DFT results

r2SCAN+rVV10 run on In/Nb-substituted SrHfO3 in the perovskite structure (1 Hf-site In and 1 Hf-site Nb per 8 f.u.), lowest arrangement found, stress-free, space group P-1 (remark: not checked against measurements) finished: ⟨In–X⟩ bond length = 2.140 angstrom, smallest nearest-neighbor distance around In = 2.114 angstrom, effective coordination number (ECN) of indium = 5.9, maximum displacement d_max of In from its ideal site = 0.00 angstrom, maximum displacement d_max of O from its ideal site = 0.43 angstrom